crystal  space group  case  theory  remark  result
Ta4Pd5Pt  Cmmm  -  r2SCAN+rVV10  -  density of states N(E) averaged over approximately EF ± 0.2 eV 0.624 states/eV per atom
In2AlBN4  I-4  +1% uniaxial strain along [110]  LAK  -  computed band gap Eg 2.05 eV
Li2HgPbO4  I-42m  -  GW (G0W0 from HSE06)  -  computed smallest direct gap 2.118 eV
Cu4Bi  I4/m  -  MACE-MPA-0 (machine-learned potential)  -  volume 15.3 A^3/atom
Cs2Cd2F4BrCl  I4mm  -  DFT (r2SCAN)  -  computed smallest direct gap 3.609 eV
Ir4S3OCl4  P3m1  -  r2SCAN+rVV10  without LO-TO splitting  maximum zone-center phonon frequency (no LO-TO splitting) 508 1/cm
Cs2MgSnTe4  I-42m  -  DFT (r2SCAN)  -  volume 40.3 A^3/atom
TiSSe  Pmn21  -  r2SCAN+D3(BJ)  -  mass density 4.218 g cm⁻³; ⟨dNN⟩ 2.450 Å; lattice parameter a 3.464 Å; unit-cell parameter b 6.000 Å; cell length c 12.04 Å; mean bond length between the Ti site and its 6 nearest neighbours 2.481 Å
BaSrCdB2O6  Cm  -  mTASK  -  me* 0.51 m_0
Ba2AlNi3Ge4  C222  -  DFT (r2SCAN)  doubtful: the cell and its end members may not have kept one structure  formation energy referenced to the I4/mmm phases of BaAl2Ge2 and BaNi2Ge2 34.55 meV/atom
Pt3Ag2Cu  P-3m1  -  PET-OMAD-S (machine-learned potential)  -  B0 187 GPa
MoNi3Al2  P4/mmm  -  rSCAN  doubtful: it includes the strain energy of another functional's geometry  heat of formation -0.42 eV atom⁻¹